Calculated properties

compound	case	functional	minimum adsorbate–surface H–Rh distance [Å]
atomic H adsorbed on Al/Rh-terminated RhAl(110) precovered with 11.9 H per nm²	1.01 nm² cell	rev-vdW-DF2	1.63